First-principles data

At the LDA level, NaBaSrO6I (F-43m) (remark: doubtful: the cell and its end members may not have kept one structure) shows an excess enthalpy over a mechanical mixture of Fm-3m NaBa2O6I and Fm-3m NaSr2O6I of 5.973 meV/atom.